{"formula": "CdAlSbSe", "sg": "R3m", "xc": "optB88-vdW", "Debye temperature derived from elastic moduli [K]": 228.8}
{"formula": "Ni2AgGa", "sg": "I4/mmm", "xc": "PBEsol", "Debye temperature derived from elastic moduli [K]": 320.6}
{"formula": "Ba2Zn2OSe2F2", "sg": "I4/mmm, No. 139", "xc": "HSE06", "Debye temperature derived from elastic moduli [K]": 274.6}
{"formula": "Cd4ZnSTe4", "sg": "R3m, No. 160", "xc": "PBEsol", "Debye temperature derived from elastic moduli [K]": 178.2}
{"formula": "TiSn3C4", "sg": "P3m1, No. 156", "xc": "PBEsol", "Debye temperature derived from elastic moduli [K]": 456.6}
{"formula": "Mg2Zn3Se2Te3", "sg": "R3m, No. 160", "xc": "PBEsol", "Debye temperature derived from elastic moduli [K]": 215.2}
{"formula": "HfNbCN", "sg": "P4/mmm, No. 123", "xc": "r2SCAN", "Debye temperature derived from elastic moduli [K]": 609.7}
{"formula": "LaPd2Al", "sg": "R-3m", "xc": "HSE06", "Debye temperature derived from elastic moduli [K]": 245.4}
{"formula": "LaCuGa", "sg": "Imm2, No. 44", "xc": "PET-OMat-S (machine-learned potential)", "Debye temperature derived from elastic moduli [K]": 230.6}
{"formula": "Zr2MoAu", "sg": "P4/mmm", "xc": "PBEsol", "Debye temperature derived from elastic moduli [K]": 247.0}
{"formula": "K3RbAg2Bi2", "sg": "Pm, No. 6", "xc": "LC-ωPBE", "Debye temperature derived from elastic moduli [K]": 139.9}
{"formula": "Sc4SiSeS2", "sg": "P2/m, No. 10", "xc": "PBEsol", "Debye temperature derived from elastic moduli [K]": 485.9}
{"formula": "BeHgMg2Se4", "sg": "R3m, No. 160", "xc": "PBEsol", "Debye temperature derived from elastic moduli [K]": 207.5}
{"formula": "SrAg2GeS4", "sg": "I222", "xc": "PBEsol", "Debye temperature derived from elastic moduli [K]": 231.7}
{"formula": "MgZn7S4Se4", "sg": "P3m1, No. 156", "xc": "PBEsol", "Debye temperature derived from elastic moduli [K]": 300.8}
{"formula": "Sc2PdRh", "sg": "P4/mmm, No. 123", "xc": "HSE06", "Debye temperature derived from elastic moduli [K]": 339.4}
{"formula": "MgCdZn3O5", "sg": "R3m, No. 160", "xc": "PBEsol", "Debye temperature derived from elastic moduli [K]": 352.0}
{"formula": "Na3AuI2", "sg": "I4/mmm", "xc": "LDA", "Debye temperature derived from elastic moduli [K]": 150.8}
{"formula": "RbSnP", "sg": "R3m, No. 160", "xc": "PBEsol", "Debye temperature derived from elastic moduli [K]": 220.8}
{"formula": "HfZr2GeO8", "sg": "C2/m", "xc": "r2SCAN", "Debye temperature derived from elastic moduli [K]": 593.9}
{"formula": "VCoGa2", "sg": "P4/mmm", "xc": "HSE06", "Debye temperature derived from elastic moduli [K]": 478.1}
{"formula": "Sc4As3Se", "sg": "Cmmm, No. 65", "xc": "PBEsol", "Debye temperature derived from elastic moduli [K]": 420.7}
{"formula": "NbPt3", "sg": "P4/mmm", "xc": "BEEF-vdW", "Debye temperature derived from elastic moduli [K]": 287.4}
{"formula": "ScZn3InO6", "sg": "R3m, No. 160", "xc": "PBEsol", "Debye temperature derived from elastic moduli [K]": 431.6}